Formula  Case  Method  Remark  Electronic energy of the reactant complex relative to the separated reactants [kJ/mol]  Electronic energy of the first transition state relative to the separated reactants (Si-F forms) [kJ/mol]  Electronic energy of the intermediate relative to the separated reactants (adduct) [kJ/mol]  Electronic energy of the second transition state relative to the separated reactants (Si-N breaks) [kJ/mol]  Electronic energy of the product complex relative to the separated reactants [kJ/mol]
cleavage of the Si-N bond in SiH$_3$-NHSiH$_3$ (a model cluster for hydrogen-rich silicon nitride or polysilazane) by aqueous HF  3 extra explicit H2O, [etchant] = 1 M, associative pathway  ωB97M-V/SMD//B3LYP-D4  this method missed its lab check  -17.2  3.2  -73.8  -51.0  -69.8